Relaxed structures from a DFT study of N2 adsorbed on Mo(110) precovered with 2.3 (EtCp) per nm²

They can include metastable forms and reference structures, such as a clean host or a free molecule. Learned potentials proposed many of the starting structures, and made any amorphous part.

A slab (C28H36Mo100N2), relaxed in rev-vdW-DF2 with the first 50 atoms held:
166
Lattice="13.6343 0 0 -4.5448 12.8545 0 0 0 25" pbc="T T F"
Mo 0 0 6
Mo 2.727 0 6
Mo 5.454 0 6
Mo 8.181 0 6
Mo 10.907 0 6
Mo -0.909 2.571 6
Mo 1.818 2.571 6
Mo 4.545 2.571 6
Mo 7.272 2.571 6
Mo 9.998 2.571 6
Mo -1.818 5.142 6
Mo 0.909 5.142 6
Mo 3.636 5.142 6
Mo 6.363 5.142 6
Mo 9.089 5.142 6
Mo -2.727 7.713 6
Mo 0 7.713 6
Mo 2.727 7.713 6
Mo 5.454 7.713 6
Mo 8.181 7.713 6
Mo -3.636 10.284 6
Mo -0.909 10.284 6
Mo 1.818 10.284 6
Mo 4.545 10.284 6
Mo 7.272 10.284 6
Mo 0.909 1.286 8.226
Mo 3.636 1.286 8.226
Mo 6.363 1.286 8.226
Mo 9.089 1.286 8.226
Mo 11.816 1.286 8.226
Mo 0 3.856 8.226
Mo 2.727 3.856 8.226
Mo 5.454 3.856 8.226
Mo 8.181 3.856 8.226
Mo 10.907 3.856 8.226
Mo -0.909 6.427 8.226
Mo 1.818 6.427 8.226
Mo 4.545 6.427 8.226
Mo 7.272 6.427 8.226
Mo 9.999 6.427 8.226
Mo -1.818 8.998 8.226
Mo 0.909 8.998 8.226
Mo 3.636 8.998 8.226
Mo 6.363 8.998 8.226
Mo 9.089 8.998 8.226
Mo -2.727 11.569 8.226
Mo 0 11.569 8.226
Mo 2.727 11.569 8.226
Mo 5.454 11.569 8.226
Mo 8.181 11.569 8.226
Mo -0.889 2.585 10.444
Mo 7.257 2.553 10.386
Mo 3.624 5.142 10.439
Mo 0.892 5.168 10.439
Mo 5.461 7.737 10.443
Mo 10.903 7.706 10.432
Mo -0.912 10.279 10.409
Mo 7.306 10.277 10.438
Mo 0.892 12.831 10.444
Mo 6.365 12.844 10.436
Mo 2.71 0.009 10.457
Mo 8.161 0.01 10.471
Mo 13.618 0.014 10.45
Mo 1.834 2.578 10.456
Mo 4.56 2.557 10.471
Mo 10.004 2.557 10.498
Mo 6.345 5.145 10.502
Mo 9.074 5.123 10.467
Mo 11.798 5.149 10.49
Mo -0.006 7.728 10.456
Mo 2.747 7.699 10.455
Mo 8.196 7.701 10.496
Mo -3.616 10.28 10.454
Mo 1.832 10.27 10.456
Mo 4.547 10.302 10.456
Mo 9.091 1.228 12.529
Mo 2.736 3.843 12.544
Mo 5.398 3.839 12.532
Mo 0.969 8.992 12.524
Mo 8.184 11.533 12.535
Mo -2.747 11.623 12.524
Mo 5.446 11.574 12.548
Mo -0.003 3.83 12.629
Mo 8.146 3.807 12.587
Mo 1.782 6.414 12.56
Mo 6.345 8.993 12.626
Mo -1.77 9.075 12.631
Mo 0.032 11.615 12.587
Mo 3.645 1.248 12.722
Mo 11.828 1.215 12.722
Mo 0.919 1.317 12.705
Mo 6.393 1.329 12.706
Mo 4.466 6.419 12.737
Mo -0.91 6.471 12.659
Mo 10.051 6.499 12.694
Mo 3.665 9.021 12.704
Mo 9.138 9.001 12.675
Mo 2.69 11.565 12.717
Mo 11.004 3.79 12.754
Mo 7.164 6.495 12.773
N 8.489 5.433 13.95
N 9.557 4.668 13.961
C 0.161 2.685 14.646
C -2.356 6.902 14.643
C 5.243 8.783 14.649
C 1.121 11.838 14.632
C -0.112 12.712 14.635
C -0.263 1.26 14.72
C 4.923 1.257 14.738
C -1.112 3.493 14.681
C -1.196 7.816 14.708
C 6.408 7.828 14.68
C 10.053 7.784 14.669
C 4.024 7.936 14.731
C 2.279 12.763 14.733
C 11.413 2.511 14.793
C 5.822 6.463 14.782
C -3.107 9.179 14.798
C 11.935 1.169 14.948
C 6.366 1.276 14.93
C -1.669 9.164 14.891
H 1.65 5.706 15.022
C 4.38 6.543 14.965
H 0.393 0.484 15.133
H -0.215 7.51 15.081
H 3.076 8.329 15.118
H 8.701 10.298 15.144
H 4.312 2.055 15.176
H 10.453 2.775 15.242
H 3.235 12.449 15.17
H 1.001 3.025 15.261
H -1.125 4.383 15.32
H 6.369 5.644 15.255
H 11.257 5.999 15.263
H 9.212 7.445 15.284
H 7.255 8.091 15.322
H 5.304 9.692 15.258
H -1.077 9.979 15.305
H 1.109 10.933 15.252
H -3.446 11.235 15.317
H -0.959 12.4 15.257
H 8.156 2.289 15.534
C 9.739 10.245 15.53
H 10.204 0.088 15.594
H 6.71 3.294 15.564
H 3.845 4.573 15.615
H 7.133 11.98 15.552
C 11.286 0.124 15.819
C 7.083 2.28 15.796
C 3.646 5.619 15.911
C 2.143 5.853 16.009
H 1.909 6.868 16.364
H 1.677 5.139 16.705
H 4.087 5.746 16.921
C 9.71 9.995 17.046
C 11.504 0.397 17.314
C 6.914 1.988 17.294
H 9.238 9.027 17.275
H 7.314 0.994 17.549
H -2.905 9.979 17.46
H 12.578 0.425 17.556
H 11.071 1.366 17.603
H 5.851 2.005 17.581
H 9.138 10.783 17.559
H 7.444 2.736 17.903
H 6.491 12.47 17.932

A slab (C28H36Mo100N2), relaxed in rev-vdW-DF2 with the first 50 atoms held:
166
Lattice="13.6343 0 0 -4.5448 12.8545 0 0 0 25" pbc="T T F"
Mo 0 0 6
Mo 2.727 0 6
Mo 5.454 0 6
Mo 8.181 0 6
Mo 10.907 0 6
Mo -0.909 2.571 6
Mo 1.818 2.571 6
Mo 4.545 2.571 6
Mo 7.272 2.571 6
Mo 9.998 2.571 6
Mo -1.818 5.142 6
Mo 0.909 5.142 6
Mo 3.636 5.142 6
Mo 6.363 5.142 6
Mo 9.089 5.142 6
Mo -2.727 7.713 6
Mo 0 7.713 6
Mo 2.727 7.713 6
Mo 5.454 7.713 6
Mo 8.181 7.713 6
Mo -3.636 10.284 6
Mo -0.909 10.284 6
Mo 1.818 10.284 6
Mo 4.545 10.284 6
Mo 7.272 10.284 6
Mo 0.909 1.286 8.226
Mo 3.636 1.286 8.226
Mo 6.363 1.286 8.226
Mo 9.089 1.286 8.226
Mo 11.816 1.286 8.226
Mo 0 3.856 8.226
Mo 2.727 3.856 8.226
Mo 5.454 3.856 8.226
Mo 8.181 3.856 8.226
Mo 10.907 3.856 8.226
Mo -0.909 6.427 8.226
Mo 1.818 6.427 8.226
Mo 4.545 6.427 8.226
Mo 7.272 6.427 8.226
Mo 9.999 6.427 8.226
Mo -1.818 8.998 8.226
Mo 0.909 8.998 8.226
Mo 3.636 8.998 8.226
Mo 6.363 8.998 8.226
Mo 9.089 8.998 8.226
Mo -2.727 11.569 8.226
Mo 0 11.569 8.226
Mo 2.727 11.569 8.226
Mo 5.454 11.569 8.226
Mo 8.181 11.569 8.226
Mo 7.281 2.54 10.437
Mo 1.838 2.577 10.446
Mo 0.913 5.142 10.448
Mo 3.633 5.152 10.405
Mo -2.723 7.708 10.406
Mo 5.445 7.74 10.437
Mo 1.826 10.276 10.435
Mo 4.545 10.284 10.444
Mo 7.255 10.307 10.441
Mo -4.541 12.844 10.433
Mo 3.623 12.845 10.438
Mo 2.71 0.009 10.475
Mo 5.43 0.002 10.466
Mo 10.893 0.02 10.468
Mo -0.885 2.551 10.479
Mo 4.568 2.566 10.454
Mo 10 2.592 10.467
Mo -1.8 5.131 10.494
Mo 6.365 5.144 10.487
Mo 9.091 5.138 10.463
Mo -0.019 7.71 10.469
Mo 2.709 7.711 10.485
Mo 8.178 7.718 10.479
Mo -3.632 10.277 10.462
Mo -0.885 10.293 10.45
Mo 8.159 11.559 12.545
Mo 11.844 1.273 12.56
Mo 2.73 3.808 12.584
Mo 5.46 3.81 12.565
Mo 10.999 3.846 12.635
Mo 8.151 3.859 12.6
Mo -0.805 6.423 12.627
Mo 1.841 6.431 12.596
Mo 7.231 6.498 12.647
Mo 10.016 6.492 12.591
Mo 6.285 8.987 12.648
Mo 9.011 9.046 12.59
Mo -2.743 11.518 12.591
Mo -0.063 11.517 12.613
Mo 2.752 11.619 12.59
Mo 0.892 1.234 12.735
Mo 3.634 1.291 12.711
Mo 6.373 1.263 12.682
Mo 9.126 1.305 12.695
Mo 0.082 3.864 12.72
Mo 4.542 6.352 12.664
Mo -1.923 8.929 12.652
Mo 3.59 8.987 12.739
Mo 5.411 11.607 12.678
Mo 0.906 9.047 12.753
N 9.686 4.785 13.905
N 8.576 5.526 13.941
C -1.494 10.315 14.542
C 2.874 2.691 14.622
C 1.665 3.595 14.639
C 3.442 7.23 14.589
C 5.794 7.445 14.562
C -0.759 8.093 14.56
C 0.034 10.309 14.629
C 3.806 11.903 14.636
C 2.615 12.82 14.616
C 2.357 1.301 14.739
C 7.705 1.344 14.717
C 0.49 2.698 14.748
C 5.18 8.83 14.667
C 5.001 12.777 14.706
C 4.691 6.451 14.788
C 3.719 8.658 14.841
C -1.965 8.922 14.783
C 0.458 8.901 14.826
C 9.143 1.306 14.926
H -0.786 7.037 14.913
H 8.735 8.715 14.854
C 0.913 1.321 14.95
H 5.86 3.86 15.035
H 2.493 6.8 14.966
H -2.061 11.122 15.037
H 7.127 2.165 15.148
H 6.72 7.249 15.12
H 5.951 12.432 15.133
H 2.959 0.509 15.201
H -0.459 3.036 15.181
H 3.74 2.977 15.224
H 0.551 11.066 15.231
H 1.756 12.552 15.241
H 1.697 4.498 15.258
H 5.679 9.607 15.258
H 3.759 11.028 15.284
H 12.732 0.425 15.645
H 10.954 2.231 15.604
H 1.171 8.611 15.604
H 3.144 9.234 15.569
H -4.068 12.191 15.626
H 9.537 3.262 15.723
H 9.291 10.182 15.719
H 10.599 7.383 15.78
C -2.957 8.485 15.835
C 9.282 9.084 15.756
C 0.18 0.372 15.863
C 9.879 2.225 15.864
C 5.903 4.5 15.944
H 6.885 4.998 15.926
H 3.791 4.946 15.996
C 4.748 5.491 15.953
H 8.664 8.774 16.615
H 5.864 3.834 16.821
H -2.526 8.712 16.833
H 4.795 6.089 16.887
C 0.434 0.669 17.347
C 9.695 1.802 17.328
H 10.069 0.781 17.499
H 1.505 0.591 17.587
H 0.105 1.688 17.605
H 8.63 1.819 17.61
H 10.236 2.482 18.003
H 8.977 12.816 17.989

A slab (C28H36Mo100N2), relaxed in rev-vdW-DF2 with the first 50 atoms held:
166
Lattice="13.6343 0 0 -4.5448 12.8545 0 0 0 25" pbc="T T F"
Mo 0 0 6
Mo 2.727 0 6
Mo 5.454 0 6
Mo 8.181 0 6
Mo 10.907 0 6
Mo -0.909 2.571 6
Mo 1.818 2.571 6
Mo 4.545 2.571 6
Mo 7.272 2.571 6
Mo 9.998 2.571 6
Mo -1.818 5.142 6
Mo 0.909 5.142 6
Mo 3.636 5.142 6
Mo 6.363 5.142 6
Mo 9.089 5.142 6
Mo -2.727 7.713 6
Mo 0 7.713 6
Mo 2.727 7.713 6
Mo 5.454 7.713 6
Mo 8.181 7.713 6
Mo -3.636 10.284 6
Mo -0.909 10.284 6
Mo 1.818 10.284 6
Mo 4.545 10.284 6
Mo 7.272 10.284 6
Mo 0.909 1.286 8.226
Mo 3.636 1.286 8.226
Mo 6.363 1.286 8.226
Mo 9.089 1.286 8.226
Mo 11.816 1.286 8.226
Mo 0 3.856 8.226
Mo 2.727 3.856 8.226
Mo 5.454 3.856 8.226
Mo 8.181 3.856 8.226
Mo 10.907 3.856 8.226
Mo -0.909 6.427 8.226
Mo 1.818 6.427 8.226
Mo 4.545 6.427 8.226
Mo 7.272 6.427 8.226
Mo 9.999 6.427 8.226
Mo -1.818 8.998 8.226
Mo 0.909 8.998 8.226
Mo 3.636 8.998 8.226
Mo 6.363 8.998 8.226
Mo 9.089 8.998 8.226
Mo -2.727 11.569 8.226
Mo 0 11.569 8.226
Mo 2.727 11.569 8.226
Mo 5.454 11.569 8.226
Mo 8.181 11.569 8.226
Mo 10.936 0.009 10.437
Mo 1.806 2.584 10.445
Mo 4.537 2.555 10.431
Mo 7.24 2.566 10.443
Mo 12.715 2.586 10.434
Mo -2.727 7.728 10.412
Mo 2.713 7.71 10.435
Mo 4.548 10.313 10.444
Mo 7.263 10.286 10.448
Mo 9.986 10.268 10.433
Mo -1.824 12.845 10.398
Mo 8.183 0.018 10.469
Mo 13.628 0.002 10.477
Mo 10.002 2.554 10.498
Mo -1.806 5.141 10.475
Mo 0.924 5.14 10.453
Mo 3.653 5.133 10.471
Mo 6.379 5.14 10.46
Mo 9.1 5.133 10.473
Mo -0.02 7.723 10.466
Mo 5.422 7.721 10.468
Mo 8.16 7.707 10.456
Mo -0.916 10.302 10.467
Mo 1.84 10.27 10.466
Mo 0.92 12.829 10.465
Mo 0.929 1.282 12.504
Mo 0.046 11.549 12.547
Mo 3.659 1.316 12.566
Mo 9.067 1.287 12.56
Mo 8.187 3.845 12.592
Mo 1.828 6.428 12.552
Mo 4.51 6.429 12.553
Mo -0.905 6.467 12.553
Mo 7.204 6.5 12.624
Mo 10.046 6.457 12.582
Mo 0.872 9.005 12.559
Mo 9.105 9.052 12.596
Mo 5.446 11.547 12.604
Mo 6.342 1.3 12.688
Mo 2.757 3.818 12.699
Mo 0.037 3.877 12.704
Mo 5.442 3.874 12.714
Mo -1.879 8.977 12.694
Mo 3.602 8.966 12.735
Mo 6.303 9.027 12.675
Mo 8.216 11.549 12.662
Mo -2.696 11.594 12.671
Mo 2.766 11.571 12.725
Mo 11.835 1.293 12.758
Mo 10.999 3.812 12.812
N 9.564 4.854 13.905
N 8.474 5.612 13.942
C 4.712 1.525 14.626
C -0.044 1.947 14.579
C 3.48 2.385 14.634
C 9.024 10.074 14.645
C 5.545 10.459 14.645
C 4.298 11.298 14.635
C 5.863 2.461 14.726
C 3.952 3.79 14.732
C 5.083 9.047 14.721
C 10.267 9.216 14.668
C -2.228 10.176 14.721
C 3.158 10.353 14.743
C 9.474 11.483 14.727
H 0.795 1.268 14.816
C 0.113 3.4 14.811
C -1.27 3.907 14.823
C 12.218 1.53 14.909
C 5.395 3.821 14.945
C -2.726 11.524 14.903
C 11.438 2.763 14.985
C 3.642 8.996 14.956
H 8.865 1.572 15.065
H 1.013 7.892 15.072
H -1.257 9.891 15.141
H 4.71 0.61 15.229
H 6.82 2.155 15.161
H 3.338 4.579 15.184
H 5.71 8.255 15.151
H 2.196 10.661 15.164
H 4.286 12.206 15.236
H 8.844 12.261 15.159
H 2.637 2.064 15.252
H -1.515 4.865 15.29
H 8.191 9.747 15.277
H 6.372 10.786 15.285
H -2.495 7.383 15.405
H -2.179 12.32 15.41
H 0.881 3.812 15.472
H 9.372 7.419 15.457
H 11.99 0.687 15.566
H 3.329 6.982 15.616
C 10.274 8.033 15.63
H 7.141 4.78 15.749
H 5.725 5.813 15.668
H 9.779 3.814 15.88
C 6.051 4.782 15.901
C 3.026 8.001 15.916
C 10.328 2.871 16.012
C 1.509 8.07 16.049
C 9.364 1.698 16.05
H 9.88 0.756 16.287
H 1.176 9.05 16.426
H 1.139 7.301 16.745
H 8.576 1.849 16.804
H 3.477 8.176 16.914
H 10.833 2.94 16.997
C 10.329 8.464 17.102
H -2.388 9.033 17.317
C 5.72 4.445 17.362
H 9.471 9.104 17.361
H 4.635 4.488 17.545
H 6.062 3.43 17.617
H 10.31 7.587 17.766
H 6.21 5.152 18.049

A slab (C28H36Mo100N2), relaxed in rev-vdW-DF2 with the first 50 atoms held:
166
Lattice="13.6343 0 0 -4.5448 12.8545 0 0 0 25" pbc="T T F"
Mo 0 0 6
Mo 2.727 0 6
Mo 5.454 0 6
Mo 8.181 0 6
Mo 10.907 0 6
Mo -0.909 2.571 6
Mo 1.818 2.571 6
Mo 4.545 2.571 6
Mo 7.272 2.571 6
Mo 9.998 2.571 6
Mo -1.818 5.142 6
Mo 0.909 5.142 6
Mo 3.636 5.142 6
Mo 6.363 5.142 6
Mo 9.089 5.142 6
Mo -2.727 7.713 6
Mo 0 7.713 6
Mo 2.727 7.713 6
Mo 5.454 7.713 6
Mo 8.181 7.713 6
Mo -3.636 10.284 6
Mo -0.909 10.284 6
Mo 1.818 10.284 6
Mo 4.545 10.284 6
Mo 7.272 10.284 6
Mo 0.909 1.286 8.226
Mo 3.636 1.286 8.226
Mo 6.363 1.286 8.226
Mo 9.089 1.286 8.226
Mo 11.816 1.286 8.226
Mo 0 3.856 8.226
Mo 2.727 3.856 8.226
Mo 5.454 3.856 8.226
Mo 8.181 3.856 8.226
Mo 10.907 3.856 8.226
Mo -0.909 6.427 8.226
Mo 1.818 6.427 8.226
Mo 4.545 6.427 8.226
Mo 7.272 6.427 8.226
Mo 9.999 6.427 8.226
Mo -1.818 8.998 8.226
Mo 0.909 8.998 8.226
Mo 3.636 8.998 8.226
Mo 6.363 8.998 8.226
Mo 9.089 8.998 8.226
Mo -2.727 11.569 8.226
Mo 0 11.569 8.226
Mo 2.727 11.569 8.226
Mo 5.454 11.569 8.226
Mo 8.181 11.569 8.226
Mo -0.887 2.585 10.443
Mo 1.837 2.572 10.449
Mo 7.257 2.559 10.387
Mo 3.626 5.144 10.434
Mo 0.888 5.173 10.45
Mo -2.711 7.69 10.422
Mo 5.463 7.737 10.443
Mo -0.896 10.281 10.41
Mo 7.289 10.288 10.425
Mo 0.893 12.832 10.449
Mo 6.365 12.845 10.437
Mo 2.709 0 10.457
Mo 8.162 0.009 10.47
Mo 13.624 0.007 10.453
Mo 4.56 2.558 10.465
Mo 9.999 2.554 10.491
Mo 6.349 5.149 10.495
Mo 9.08 5.129 10.474
Mo 11.785 5.139 10.481
Mo -0.002 7.731 10.46
Mo 2.745 7.704 10.473
Mo 8.205 7.707 10.483
Mo -3.621 10.268 10.459
Mo 1.835 10.269 10.467
Mo 4.541 10.3 10.461
Mo 9.091 1.236 12.524
Mo 2.746 3.836 12.539
Mo 5.411 3.848 12.532
Mo 8.189 11.518 12.538
Mo 5.442 11.572 12.546
Mo 0.006 3.8 12.622
Mo 8.149 3.824 12.585
Mo 1.814 6.38 12.574
Mo 0.922 8.951 12.585
Mo 6.355 8.984 12.628
Mo 9.094 9.029 12.583
Mo -1.809 9.081 12.642
Mo -2.745 11.596 12.568
Mo 0.021 11.625 12.6
Mo 11.826 1.204 12.719
Mo 0.927 1.301 12.697
Mo 3.654 1.259 12.715
Mo 6.41 1.337 12.687
Mo -0.852 6.433 12.727
Mo 4.489 6.416 12.737
Mo 10.134 6.514 12.723
Mo 3.677 9.021 12.72
Mo 2.679 11.547 12.717
Mo 11.013 3.76 12.765
Mo 7.205 6.482 12.759
N 9.515 4.598 13.905
N 8.636 5.588 14.001
C -0.623 8.303 14.547
C 0.149 2.686 14.644
C 10.67 8.071 14.595
C 1.131 11.895 14.63
C -0.083 12.799 14.625
C -0.245 1.254 14.715
C 4.983 1.332 14.718
C -1.143 3.464 14.682
C -2.341 6.707 14.712
C 6.457 7.83 14.678
C 4.069 7.906 14.74
C 5.278 8.768 14.656
C 2.306 12.796 14.725
C 11.405 2.46 14.797
C 5.891 6.457 14.769
C -0.88 6.871 14.829
C -1.875 9.074 14.78
C 11.957 1.129 14.941
C 6.424 1.318 14.914
H 0.338 8.746 14.891
H 1.785 5.521 15.015
C 4.449 6.516 14.962
H -3.072 11.644 15.027
H 0.423 0.494 15.132
H 9.718 8.27 15.111
H 4.39 2.145 15.153
H 10.44 2.706 15.246
H 6.449 5.647 15.244
H 3.123 8.282 15.151
H 3.261 12.464 15.151
H 0.98 3.04 15.262
H -1.179 4.356 15.312
H 10.807 5.919 15.294
H 7.313 8.095 15.307
H 5.331 9.678 15.264
H 1.104 11.004 15.268
H -0.93 12.523 15.258
H 8.241 2.278 15.521
H 6.833 3.335 15.518
H 7.244 11.928 15.527
H 5.721 12.815 15.549
H -0.292 6.308 15.557
H 4.022 4.541 15.665
C 11.34 0.049 15.794
C 7.165 2.311 15.77
C 3.76 5.581 15.929
C -1.923 10.042 15.937
H 9.566 10.488 15.928
C -3.097 11.007 15.938
C 2.249 5.731 16.005
H -0.976 10.604 15.964
H 1.953 6.745 16.315
H 1.813 5.02 16.724
H -3.071 11.675 16.814
H 4.186 5.763 16.937
H -1.944 9.446 16.874
C 11.518 0.32 17.295
C 6.968 2.051 17.271
H 7.329 1.048 17.546
H 5.904 2.112 17.544
H 12.585 0.391 17.557
H 11.038 1.268 17.582
H 7.518 2.79 17.873
H 6.527 12.369 17.897

A slab (C28H36Mo100), relaxed in rev-vdW-DF2 with the first 50 atoms held:
164
Lattice="13.6343 0 0 -4.5448 12.8545 0 0 0 25" pbc="T T F"
Mo 0 0 6
Mo 2.727 0 6
Mo 5.454 0 6
Mo 8.181 0 6
Mo 10.907 0 6
Mo -0.909 2.571 6
Mo 1.818 2.571 6
Mo 4.545 2.571 6
Mo 7.272 2.571 6
Mo 9.998 2.571 6
Mo -1.818 5.142 6
Mo 0.909 5.142 6
Mo 3.636 5.142 6
Mo 6.363 5.142 6
Mo 9.089 5.142 6
Mo -2.727 7.713 6
Mo 0 7.713 6
Mo 2.727 7.713 6
Mo 5.454 7.713 6
Mo 8.181 7.713 6
Mo -3.636 10.284 6
Mo -0.909 10.284 6
Mo 1.818 10.284 6
Mo 4.545 10.284 6
Mo 7.272 10.284 6
Mo 0.909 1.286 8.226
Mo 3.636 1.286 8.226
Mo 6.363 1.286 8.226
Mo 9.089 1.286 8.226
Mo 11.816 1.286 8.226
Mo 0 3.856 8.226
Mo 2.727 3.856 8.226
Mo 5.454 3.856 8.226
Mo 8.181 3.856 8.226
Mo 10.907 3.856 8.226
Mo -0.909 6.427 8.226
Mo 1.818 6.427 8.226
Mo 4.545 6.427 8.226
Mo 7.272 6.427 8.226
Mo 9.999 6.427 8.226
Mo -1.818 8.998 8.226
Mo 0.909 8.998 8.226
Mo 3.636 8.998 8.226
Mo 6.363 8.998 8.226
Mo 9.089 8.998 8.226
Mo -2.727 11.569 8.226
Mo 0 11.569 8.226
Mo 2.727 11.569 8.226
Mo 5.454 11.569 8.226
Mo 8.181 11.569 8.226
Mo 1.838 2.577 10.444
Mo 10.009 2.586 10.436
Mo 3.63 5.147 10.406
Mo 5.448 7.736 10.439
Mo 10.898 7.685 10.438
Mo -0.888 10.289 10.446
Mo 1.83 10.279 10.436
Mo 4.551 10.286 10.448
Mo 7.265 10.309 10.443
Mo -4.54 12.842 10.435
Mo 2.711 0.01 10.473
Mo 5.436 0.007 10.466
Mo 10.894 0.021 10.469
Mo -0.882 2.557 10.483
Mo 4.571 2.565 10.457
Mo 7.288 2.561 10.457
Mo -1.794 5.119 10.473
Mo 0.91 5.148 10.455
Mo 9.086 5.141 10.455
Mo 6.354 5.156 10.46
Mo -0.021 7.713 10.469
Mo 2.706 7.712 10.485
Mo 8.165 7.723 10.459
Mo -3.628 10.275 10.466
Mo 3.623 12.843 10.45
Mo 11.835 1.292 12.541
Mo 8.167 11.545 12.542
Mo 2.728 3.81 12.576
Mo 5.503 3.827 12.571
Mo 8.171 3.904 12.559
Mo 10.935 3.884 12.566
Mo 4.549 6.345 12.648
Mo -0.858 6.42 12.645
Mo 1.835 6.43 12.588
Mo 7.289 6.441 12.62
Mo 9.968 6.429 12.555
Mo 6.303 8.971 12.635
Mo 9.029 8.991 12.603
Mo -2.742 11.516 12.595
Mo -0.061 11.517 12.607
Mo 2.764 11.62 12.605
Mo 0.89 1.237 12.73
Mo 6.363 1.243 12.707
Mo 3.636 1.297 12.708
Mo 9.122 1.363 12.694
Mo 0.069 3.871 12.718
Mo -1.905 8.945 12.662
Mo 3.595 8.987 12.738
Mo 0.921 9.054 12.749
Mo 5.413 11.622 12.676
C 5.847 7.412 14.498
C 2.864 2.715 14.621
C 1.65 3.61 14.632
C 3.49 7.24 14.591
C -0.74 8.104 14.567
C -1.474 10.328 14.555
C 0.053 10.321 14.63
C 3.901 11.938 14.629
C 2.667 12.809 14.621
C 9.601 0.008 14.713
C 2.356 1.322 14.734
C 7.704 1.353 14.718
C 0.479 2.708 14.74
C 5.26 8.808 14.663
C 4.73 6.434 14.757
C -1.944 8.937 14.794
C 0.48 8.914 14.826
C 0.91 1.333 14.942
C 9.143 1.373 14.914
H -0.768 7.051 14.927
C 3.801 8.657 14.851
H 8.75 8.731 14.871
H 2.54 6.826 14.977
H 6.796 7.182 15.016
H -2.038 11.136 15.049
H 5.85 3.817 15.061
H 6.021 12.551 15.132
H 2.96 0.533 15.197
H 7.096 2.15 15.154
H -0.469 3.041 15.181
H 3.724 3.007 15.228
H 1.678 4.518 15.245
H 0.573 11.081 15.227
H 5.782 9.567 15.257
H 3.892 11.061 15.279
H 1.836 12.508 15.27
H 10.932 2.413 15.473
H 9.472 3.395 15.542
H 12.737 0.409 15.62
H 1.2 8.627 15.598
H 3.232 9.248 15.571
H -4.037 12.208 15.648
H 9.321 10.207 15.712
C 9.865 2.387 15.764
H 10.606 7.399 15.771
C -2.94 8.5 15.841
C 9.304 9.11 15.765
C 0.182 0.385 15.859
C 5.93 4.491 15.94
H 6.919 4.971 15.872
C 4.793 5.501 15.945
H 3.827 4.972 16.017
H 8.69 8.815 16.631
H 5.911 3.862 16.846
H -2.507 8.715 16.84
H 4.865 6.121 16.863
C 0.399 0.715 17.342
C 9.74 2.084 17.264
H 10.164 1.097 17.504
H 1.468 0.669 17.603
H 0.04 1.729 17.574
H 8.684 2.081 17.576
H 10.272 2.839 17.862
H 13.493 0.006 17.987
